Simulation summary

formula, symmetry, system, method, remark, result
trigonal Pt4 S1 Se9 V1, P3m1, "Sb_{Se} (site 8 of 9), 1 in 27", r2SCAN+rVV10, "doubtful: the cells may differ in a second way, such as a distortion that only some of them made, so their differences needn't come from the stated change", density of states N(E) averaged over approximately E_F ± 0.4 eV 0.285 states/eV per atom; spin polarisation in the vicinity of the Fermi level 36.30 %; cell spin magnetic moment 4.112 Bohr magnetons; highest spin magnetic moment among all atomic sites 1.622 Bohr magnetons
monoclinic Al1 Cu1 S1 Se1, Cc, -, PET-OMat-S (machine-learned potential), -, lowest zone-centre optic mode frequency (negative when imaginary) 65.80 cm^-1
CdCu5As2S6Se2, P1, middle pair, r²SCAN, -, shortest Cd–Cd distance 5.457 Å
hexagonal As1 Pb3 Zr5, P6₃/mcm, "Sn_{As}, 1 in 4", PET-MAD-S 1.6 (machine-learned potential), -, substitution energy E_sub 1.9 eV
trigonal ordered PtS₀.₄Se₀.₆Te, P3m1, "Bi_{Te} (site 4 of 5), 1 in 15", r2SCAN+D3(BJ), -, unit cell dimension a 3.876 Å; lattice parameter c 25.17 Å; average of the 3 shortest interatomic distances from the doping site 2.734 Å; ΔV/V (per-atom volumes) -0.127 %
tetragonal Fe2 Ir3 Zn1 (110), P4/mmm, 3.8 Å film, LDA, -, magnetic moment per atom 0.8 μ_B/atom
tetragonal Ir1 Rh4, I4/m, -, GGA-PBEsol, -, density of states N(E) averaged over approximately E_F ± 0.2 eV 1.220 states/eV per atom
trigonal Al1 Ga4 N6 Sc1, P3m1, "neutral V_{N} (site 4 of 6), 36-atom cell, from the pure elements", LDA, doubtful: it includes the strain energy of another functional's geometry, ΔE_f 4.0 eV
C15 NbCo2, Fd-3m, "W substituting for Nb, 1 in 8", MS-B86bl, -, density of states N(E) averaged over approximately E_F ± 0.4 eV 1.437 states/eV per atom
HfTi2O, Cmmm, "(100) surface, 6.9 Å film", PBEsol+DMFT, -, largest screened d-shell local moment in the paramagnetic phase 0.322 Bohr magnetons; highest instantaneous on-site magnetic moment of the d electrons 1.614 Bohr magnetons; mass enhancement factor 1.256
Sn2Ge3Se2Te3, R3m, -, HSE, -, unit cell dimension a 4.190 Å; lattice parameter c 54.77 Å; density ρ 5.958 g/cm³; mean nearest-neighbor separation 2.832 Å; separation of the closest pair of atoms 2.710 Å
cubic ordered Ba₀.₅Sr₀.₅Al₂, F-43m, "K_{Sr}, 1 in 4", PET-OMAD-S (machine-learned potential), -, substitution energy E_sub 1.2 eV
tetragonal Ba4 La1 O5, I4, "F_{O} (next to 5 Ba and 1 La), 1 in 15", r2SCAN+SOC, -, density of states N(E) averaged over approximately E_F ± 0.4 eV 0.246 states/eV per atom
monoclinic O1 Se8 Te3, C2, -, rev-vdW-DF2, -, density ρ 5.289 g/cm³; mean nearest-neighbor separation 2.374 Å; unit cell dimension a 10.22 Å; unit-cell edge length b 8.595 Å; lattice parameter c 7.365 Å; lattice parameter β (conventional cell) 90.07 degrees
tetragonal Al1 Mn1 Si1, I4mm, -, GGA-PBEsol, -, Hill shear modulus 144.5 GPa; VRH Young's modulus 342.8 GPa; C11 333.5 GPa; C12 108.3 GPa; C13 116.1 GPa
monoclinic ordered Hf₀.₅Zr₀.₅STe, P2/m, "atomically thin sheet, 2 layers", r2SCAN+D3(BJ)-ATM, -, work function Φ 5.1 eV